Formula & Case & Theory & Remark & Result \\
\hline
bare Ru(0001) & Zr atom (bonded to 3 N and 5 C) of intact adsorbed ZrCp(NMe2)3, coverage 0.99 per nm² & PBEsol ΔSCF on r2SCAN+rVV10 geometries & its lab check passed, but had no case like this; its calibration, in a metal, may not carry over; less sure for a transition metal in a compound & core-level Zr 3d5/2 binding energy (from the Fermi level, calibrated to one measured line) 180.26 eV \\
bare (-111) surface of monoclinic ZrO2 & surface Zr atom (bonded to 6 O and H; 0.9 Å below the adsorbate-free surface's top heavy atom) beside reacted B2H6 (rearranged), 0.75 nm⁻² coverage & PBEsol ΔSCF on r2SCAN+rVV10 geometries & its lab check passed, but had no case like this; its calibration, in a metal, may not carry over; other products may be lower; less sure for a transition metal in a compound & core-level Zr 3d5/2 binding energy (from the vacuum level of the adsorbate-free surface, calibrated to one measured line) 186.43 eV \\
bare (111)-oriented iridium surface & Zr atom (bonded to 3 N and 5 C) of intact adsorbed ZrCp(NMe2)3, 0.98 nm⁻² coverage & RPBE ΔSCF on r2SCAN+rVV10 geometries & its lab check passed, but had no case like this; its calibration, in a metal, may not carry over; at best metastable, as a reacted form is lower; less sure for a transition metal in a compound & core-level Zr 3d5/2 binding energy (from the Fermi level, calibrated to one measured line) 180.51 eV \\
β-Si3N4(0001) surface with 6.0 NH2 and 6.0 NH groups per nm² & Zr atom (bonded to 4 Cl, and to N of the surface) of intact adsorbed ZrCl4, 0.67 nm⁻² coverage & r2SCAN ΔSCF on r2SCAN+rVV10 geometries & its lab check passed, but had no case like this; its calibration, in a metal, may not carry over; less sure, as electrons probably drifted into a level that the hole pulls down; less sure for a transition metal in a compound & core-level Zr 3d5/2 binding energy (from the vacuum level of the adsorbate-free surface, calibrated to one measured line) 186.69 eV \\
hydroxylated α-quartz SiO2(0001) (9.7 geminal OH/nm²) & Zr atom (bonded to 4 Cl, and to 2 O of the surface) of intact adsorbed ZrCl4, 0.70 nm⁻² coverage & PBEsol ΔSCF on r2SCAN+rVV10 geometries & its lab check passed, but had no case like this; its calibration, in a metal, may not carry over; less sure for a transition metal in a compound & core-level Zr 3d5/2 binding energy (from the vacuum level of the adsorbate-free surface, calibrated to one measured line) 187.62 eV \\
gaseous tetrakis(tert-butoxo)zirconium (Zr(OtBu)4) & Zr atom (bonded to 4 O), molecule in vacuo & r2SCAN ΔSCF on r2SCAN+rVV10 geometries & its lab check passed, but lacked some of these elements; its calibration, in a metal, may not carry over; less sure for a transition metal in a compound & core-level Zr 3d5/2 binding energy (from the vacuum level, calibrated to one measured line) 186.44 eV \\
gaseous zirconium tetrabromide (ZrBr4) & Zr atom (bonded to 4 Br), molecule in vacuo & HSE06 ΔSCF on r2SCAN+rVV10 geometries & its lab check passed, but lacked some of these elements; its calibration, in a metal, may not carry over; less sure for a transition metal in a compound & core-level Zr 3d5/2 binding energy (from the vacuum level, calibrated to one measured line) 188.78 eV \\
a-Al2O3 (7.2 OH/nm²) & Zr atom (bonded to 4 Cl, and to 3 O of the surface) of intact adsorbed ZrCl4, 0.90 nm⁻² coverage & PBEsol ΔSCF on r2SCAN+rVV10 geometries & its lab check passed, but had no case like this; one small patch, and a learned potential made the glass; the surface is metastable, as it has a lower form; its calibration, in a metal, may not carry over; a bond of the surface opens; less sure for a transition metal in a compound & core-level Zr 3d5/2 binding energy (from the vacuum level of the adsorbate-free surface, calibrated to one measured line) 186.99 eV \\
bare TiN (100) substrate & Zr atom (bonded to 4 Cl, and to N of the surface) of intact adsorbed ZrCl4, 0.86 nm⁻² coverage & RPBE ΔSCF on r2SCAN+rVV10 geometries & its lab check passed, but had no case like this; its calibration, in a metal, may not carry over; less sure for a transition metal in a compound & core-level Zr 3d5/2 binding energy (from the Fermi level, calibrated to one measured line) 180.32 eV \\
gaseous zirconium tetraiodide (ZrI4) & Zr atom (bonded to 4 I), molecule in vacuo & PBEsol ΔSCF on r2SCAN+rVV10 geometries & its lab check passed, but lacked some of these elements; its calibration, in a metal, may not carry over; less sure for a transition metal in a compound & core-level Zr 3d5/2 binding energy (from the vacuum level, calibrated to one measured line) 187.72 eV \\
(0001) face of AlN with three quarters of its outermost aluminum atoms bound to NH2 and the remainder to NH3 & Zr atom (bonded to 4 Cl, and to 3 N of the surface) of intact adsorbed ZrCl4, 1.00 nm⁻² coverage & PBEsol ΔSCF on r2SCAN+rVV10 geometries & its lab check passed, but had no case like this; the slab has an unscreened polarization field; the slab's own field lowers the top's lines by roughly 0.55 eV against the substrate's; its calibration, in a metal, may not carry over; less sure for a transition metal in a compound & core-level Zr 3d5/2 binding energy (from the vacuum level of the adsorbate-free surface, calibrated to one measured line) 185.07 eV \\
bare NiAl (110) substrate & Zr atom (bonded to 4 Cl, and to Ni of the surface) of intact adsorbed ZrCl4, 1.08 nm⁻² coverage & RPBE ΔSCF on r2SCAN+rVV10 geometries & its lab check passed, but had no case like this; its calibration, in a metal, may not carry over; less sure for a transition metal in a compound & core-level Zr 3d5/2 binding energy (from the Fermi level, calibrated to one measured line) 180.47 eV \\
gaseous zirconium tetrafluoride (ZrF4) & Zr atom (bonded to 4 F), molecule in vacuo & r2SCAN ΔSCF on r2SCAN+rVV10 geometries & its lab check passed, but lacked some of these elements; its calibration, in a metal, may not carry over; less sure for a transition metal in a compound & core-level Zr 3d5/2 binding energy (from the vacuum level, calibrated to one measured line) 190.65 eV \\